Simulation summary

Formula & Space group & Case & Method & Remark & Formation energy [eV] \\
\hline
ordered Hf0.25Zr0.75O2 & I-42m, no. 121 & neutral hydrogen in an interstitial position (H(i)), 24-atom cell, from the pure elements & PBE & doubtful: it includes the strain energy of another functional's geometry & 2.98 \\